When C5H8N4O in P21/c is calculated with r2SCAN + spin-orbit coupling, the valence-band spin splitting Δv is 0.00 meV, the linear spin-splitting coefficient for holes is 0.00 eV Å, the CB spin splitting is 0.00 meV and the conduction-band spin-splitting coefficient α is 0.00 eV Å.
We ran r2SCAN + spin-orbit coupling on Sr2ZnP2 in Cmc21 and found that its valence-band spin splitting Δv is 0.00 meV and its CB spin splitting is 0.00 meV.